Calculated properties

Crystal	Case	Theory	Remark	Co 2p3/2 core-level shift with respect to the substrate line [eV]	Initial-state term of ΔE_B(Co 2p3/2) relative to the substrate line [eV]	Final-state term of ΔE_B(Co 2p3/2) relative to the substrate peak [eV]
bare Co(0001)	surface Co atom (bonded to 9 Co, and to Cl of the adsorbate; 0.1 Å above the adsorbate-free surface's top heavy atom; one of 6 alike) beside intact adsorbed TiCl4, coverage 1.19 per nm²	r2SCAN ΔSCF on r2SCAN+rVV10 geometries	its lab check passed, but had no case like this; about the mean of a spin-split line	-0.20	-0.17	-0.03